Calculated properties

When a Ga atom (neighbours O at 1.87, 1.88, 2.00 and 2.17 Å; H at 1.68 Å; nearest metal Ga at 2.94 Å; 1.68 Å from the defect) at an O vacancy holding one H (charge 0; as H on metal; the missing O was bonded to 1 In, 1 Ga and 1 Zn; nearest metals In at 1.9 Å, Ga at 1.9 Å, Zn at 2.3 Å, Ga at 3.5 Å and Ga at 3.7 Å) in In-Ga-Zn oxide (amorphous, 1:4:1 metal atomic ratio) is calculated with r2SCAN meta-GGA (remark: a learned potential made the glass; it may ionize in a larger cell; this form is never the stable one in HSE06), the s-projected atomic spin population (PAW sphere) is 0.021 electrons, the α minus β p-electron population in the atom's PAW sphere is 0.025 electrons and the d contribution to the atomic spin moment inside the PAW sphere is 0.004 electrons.
We ran HSE06 ΔSCF on r2SCAN+rVV10 geometries on a surface Hf atom (bonded to 5 O, and to F and C of the adsorbate; 1.4 Å below the adsorbate-free surface's top heavy atom) beside reacted hexafluorobutadiene (split into C4F4 (on Hf and O) and 2 × F (on Hf)) on clean (001)-oriented monoclinic HfO2 surface (adsorption density 0.95 nm⁻²) (remark: its lab check passed, but had no case like this; the surface is metastable, as it has a lower form; other products may be lower; less sure for a transition metal in a compound) and found that its binding energy offset of the hafnium 4f7/2 photoemission peak from the substrate's own peak is 0.30 eV.
We ran DFT-LDA on (La, P) co-doped monoclinic HfO2 (P21/c) with 3.12% La and 3.12% P on the cation sites (zero external stress, random alloy modelled by one Hf30LaPO64 SQS) (remark: not checked against measurements) and found that its shortest pseudocubic lattice parameter is 5.077 Å, its intermediate pseudo-cubic cell parameter is 5.146 Å and its longest edge of the pseudocubic cell is 5.275 Å.
We ran rev-vdW-DF2 on Si2Cl6 on Si-terminated Mo3Si(110) with 8.9 preadsorbed Si atoms per nm² (in-plane cell area 1.35 nm²) and found that its d(Cl–Si) in the adsorbate is 2.05 Å and its Si–Si bond length in the adsorbate is 2.37 Å.
When gaseous RhCp(CO)(py) (name: carbonyl(cyclopentadienyl)(pyridine)rhodium) is calculated with binary-encounter-Bethe (BEB) theory on G0W0 levels//ωB97X-D3(BJ) (remark: not checked against measurements), the electron-impact total ionization cross section (TICS) at 8 eV is 0.764 Å², the electron-impact total ionization cross section (TICS) at 10 eV is 2.41 Å², the electron-impact total ionization cross section (TICS) at 12 eV is 4.54 Å², the electron-impact total ionization cross section (TICS) at 15 eV is 8.53 Å², the electron-impact total ionization cross section (TICS) at 20 eV is 16.0 Å² and the electron-impact total ionization cross section (TICS) at 30 eV is 26.8 Å².
When an N atom (bonded to 3 N at 1.52 to 1.54 Å; 0.2 Å from the defect's centre; 6.0 Å into the GaN from the interface at the Ga face (0001) of GaN) at a Ga vacancy (charge +3; 6.1 Å into the GaN from the interface at the Ga face (0001) of GaN) in a stack of Al2O3 on GaN(0001) is calculated with r2SCAN ΔSCF on HSE06 geometries (remark: atoms' shifts narrowly missed their lab check; one small model of the interface; the glass has partly ordered; atoms move off their sites), the N 1s binding energy shift with respect to the same atom without the defect is 4.95 eV.
We ran PBEsol on HSE06 geometries on Zr incorporated on the La sublattice neighboring N incorporated on the O sublattice (Zr(La)–N(O)) in hexagonal La2O3 (P-3m1) (q = +3, S = 1/2, 4-fold coordinated O site with a mean La–O distance of 2.39 Å, approximate C1 symmetry) and found that its summed spin population Σρ(La) is 0.04 electrons, its summed spin population Σρ(N) is 0.60 electrons, its summed spin population Σρ(O) is 0.35 electrons and its summed spin population Σρ(Zr) is 0.00 electrons.
When N-decorated O vacancy near the interface of amorphous SiO2 on amorphous InGaZnO4 (3.1 Å into the a-InGaZnO4 from interface 2) is calculated with HSE06 hybrid DFT (remark: one site in one model; one charge is only metastable; the glass itself may hold the carrier; the defect moves or rebonds away from this site; includes a wider rearrangement of the stack; an unsure charge correction; its depth differs with its charge; this method missed its lab check), the +4/+3 trap level above the valence band edge of amorphous InGaZnO4 is 2.79 eV.
We ran HSE06 on r2SCAN geometries on an In atom (bonded to 5 O at 2.06 to 2.28 Å) in indium zinc oxide (amorphous, 1 In per 3 Zn) (quenched, defect-free, sample ID 5) (remark: such values missed their lab check, which had only other elements; a learned potential made the glass) and found that its indium-115 quadrupolar coupling C_Q is -238 MHz.
When a polar Pca2_1 Hf0.5Zr0.5O2(001) slab between the Zr faces of two ZrB2(0001) electrodes shorted together (monodomain ordered-alloy ferroelectric 8 cation layers thick, AlB2-type ZrB2 constrained to its in-plane lattice, abrupt interfaces, polarization with respect to Fm-3m fluorite) is calculated with TASK on r2SCAN+rVV10 geometries (remark: the same calculation in r2SCAN+rVV10 missed its lab check; includes any change in the interface's bonding), the change in electron Schottky barrier height on polarization reversal (P away from minus toward the electrode) is 0.80 eV.
When H in an interstitial position neighboring a P monovacancy (H(i)–V(P)) in zinc-blende GaP (charge 0, C2v symmetry, local vibrational mode: the highest of 3) is calculated with r2SCAN meta-GGA (remark: the cell may be too small; may depend on the cell's size and k-points; rough, as the stretch pulls hard on its neighbours), the H→D isotope shift of the defect's harmonic vibrational frequency is -231.6 cm⁻¹ and the ν(H)/ν(D) (harmonic, H → D at the defect) is 1.387.
When Cd incorporated on the Ga sublattice neighboring B incorporated on the Ga sublattice (Cd(Ga)–B(Ga)) in wurtzite GaN (P63mc) (charge -1, C1 symmetry, local vibrational mode: the 4th highest of 7, in a phonon gap) is calculated with r2SCAN meta-GGA, the modal KE fraction (N neighbour, 1.71 Å from defect B) is 0.37, the mode kinetic energy fraction on the defect B is 0.26, the modal KE fraction (N neighbour, 1.69 Å from defect B) is 0.18 and the polar angle θ of the displacement relative to c (defect B) is 24 degrees.
When interstitial Cl in YAG (Y3Al5O12) (Ia-3d) is calculated with G0W0@r2SCAN + r2SCAN relaxation energies (remark: a lower state may be missing; a charge may not be stable; the host's gap may be too narrow; the guest may have taken a host atom's site; not converged with the cell's size; not checked against measurements), the transition level ε(+1/+2) measured from the VBM is 1.16 eV.
When gas-phase negative ion formation via e⁻ + InCl2(NC4H8) → InCl(NC4H8)⁻ + Cl (ligand: pyrrolidino) is calculated with CCSD(T)//ωB97X-D3(BJ) (remark: not checked against measurements), the thermochemical threshold Eth(0 K) is 1.11 eV.
We ran HISS + transition-state theory with a kT/h prefactor on an O vacancy near the interface of SiO2 on the polar faces of Al0.25Ga0.75N (1.1 Å into the amorphous SiO2 from interface 2, the N face, (000-1), of Al0.25Ga0.75N against SiO2, total charge 0, reaction: Si-Si + a free H atom → Si• + H-Si, or a bridge of H) (remark: one path at one site in one model; not checked against measurements) and found that its log10 of the zero-point-energy-corrected forward reaction frequency in Hz (s⁻¹) at 125 °C is 0.2, its log10 of the zero-point-energy-corrected forward reaction frequency in Hz (s⁻¹) at 400 °C is 5.6, its log10 kr (s⁻¹, ZPE-corrected, T = 125 °C) is -11.2 and its log10 kr (s⁻¹, ZPE-corrected, T = 400 °C) is -1.1.
We ran PBEsol on rescaled r2SCAN geometries on the C_i–P_Mo defect pair in Mo (Im-3m) (supercell with 108 lattice sites) (remark: not checked against measurements; the interaction reaches far, so further shells and periodic images may matter) and found that its maximum binding energy among the configurations examined (attraction positive) is 0.885 eV.
When the reaction Ga-O + H2O → Ga-OH + H-O of one molecule with one Ga-O bond in InGaZnO4 in the amorphous state (at a 1.87 Å Ga–O bond taken as representative, attacked Ga coordinated to 5 O, leaving O to 1 Ga, 2 Zn and 1 In at angles of 103°, 106° and 131° to the bond) is calculated with transition-state theory on r2SCAN+rVV10 (remark: not checked against measurements; a learned potential made the glass; other bonds change too; the search is unsure in glasses with a metal; rough, as the saddle's unstable mode wasn't resolved; the attacked bond doesn't fully break; no tunnelling or back reaction), the log₁₀ of the pseudo-first-order rate constant per bond in s⁻¹, in equilibrium with gas at 1 bar and 400 °C is -3.1 and the log₁₀ of the pseudo-first-order rate constant per bond in s⁻¹, in equilibrium with gas at 1 bar and 900 °C is 0.0.
When gaseous AlMe3(thf) (name: trimethyl(tetrahydrofuran)aluminium) is calculated with CCSD(T)//ωB97X-D3(BJ) (remark: not checked against measurements), the vertical IP is 8.90 eV and the adiabatic ionization potential is 7.72 eV.
When the reaction CH3CHCH2* → CH2CHCH2* + H* on Pt(111) is calculated with r2SCAN+rVV10//rev-vdW-DF2 (remark: not checked against measurements), the reaction energy with each species adsorbed separately is -0.29 eV.
We ran HSE06 ΔSCF on r2SCAN+rVV10 geometries on a Si atom (in ClH2Si; bonded to 2 H and Cl, and to N of the surface) of reacted SiH2Cl2 (split into ClH2Si (on N) and Cl (on Si)) on bare β-Si3N4(10-10) (coverage 0.76 per nm²) (remark: not checked against measurements; other products may be lower) and found that its Si 2p3/2 XPS chemical shift vs. Si bonded to 2 H and 2 Cl in SiH2Cl2 vapor is -1.63 eV.
When Ru(C10H12N2O8)(H2O)²⁻ (aq) (octahedral, singlet, ligand bound by 2 amine N and 3 carboxyl O; ligand, in any protonation state: ethylenediaminetetraacetate) is calculated with ωB97M-V/SMD//B3LYP-D4 with no outer waters, the lowest Ru–N_amine Wiberg bond index is 0.35, the highest Ru–amine N Wiberg bond index to the ligand is 0.41, the smallest Wiberg bond index for carboxy O atoms bound to Ru is 0.30, the highest WBI among the bonds from Ru to the ligand's carboxyl O atoms is 0.32 and the Wiberg bond index for Ru–O(aqua) is 0.25.
When a W atom (bonded to O and 4 Cl, and to O of the surface) of intact adsorbed WOCl4 on Ru(0001)-(2×2) with 0.25 ML of O in hcp sites (adsorption density 0.99 nm⁻²) is calculated with r2SCAN+rVV10 (remark: at best metastable, as a reacted form is lower), the r(W-O) is 1.75 Å, the shortest W–Cl bond length is 2.30 Å, the longest W–Cl bond length is 2.62 Å, the W(adsorbate)-O(surface) bond distance is 2.02 Å and the Δz above the uppermost heavy atom of the adsorbate-free surface is 1.5 Å.
We ran r2SCAN meta-GGA on Cl on one Ni site paired with O displaced from the center of a second, vacant Ni site in NiAl (Pm-3m) (structure type: CsCl, supercell: 108 sites, pair distance: 3.03 Å, site-to-site distance: 2.86 Å, shared host neighbors: none, O coordination: 4 Al + 1 Ni) and found that its change in relaxation volume upon pair formation is 1.7 Å3, its largest displacement among the host lattice atoms is 0.24 Å, its Cl Bader charge is -1.21 e, its minimum Cl-Al distance is 2.31 Å, its displacement of Cl from the ideal lattice site is 0.94 Å and its O Bader charge is -1.70 e.
When thermal ALD of Ni2Al3 on its own Al-terminated (10-11) facet with Ni(iPr2DAD)2 in the first half-cycle and AlH(CH3)2 in the second (doses: 10 Pa for 2 s then 100 Pa for 10 s, with 5 s purges, iPr-dad: 1,4-diisopropyl-1,4-diazabutadiene) is calculated with a mean-field microkinetic model on rev-vdW-DF2 (worse than guessing on published processes) (remark: this model missed its lab check; the precursor already loosens a ligand as it lands; the model has no sink for the precursor's carbon, so any that stays limits growth; the cycles deposit an excess of the co-reactant's metal, with solid AlN favoured; the co-reactant alone keeps depositing its own metal), the net Al gain per ALD cycle at a substrate temperature of 100 °C is 560 atoms/nm², the net Ni gain per ALD cycle at a substrate temperature of 100 °C is 0.00 atoms/nm², the net Al gain per ALD cycle at a substrate temperature of 300 °C is 840000 atoms/nm² and the net Ni gain per ALD cycle at a substrate temperature of 300 °C is 0.00 atoms/nm².